Calculated properties

Calculations on the reaction TiCl3* → TiCl2* + Cl* (further dissociation; following TiCl4 → TiCl3* + Cl*; the grafted Ti is bonded to two Ge of the surface) on bare Ge(100), with buckled dimers (p(2×2)) (1.28 nm² cell) with HSE06-D3(BJ)//r2SCAN+rVV10 (remark: not checked against measurements; a state may be no true minimum) yield a reaction energy of 0.44 eV.